Formula; Space group; Theory; Remark; Maximum zone-center phonon frequency (no LO-TO splitting) [1/cm]
rhombohedral IrRh2Pt; R-3m; DFT (PBEsol); without LO-TO splitting; 234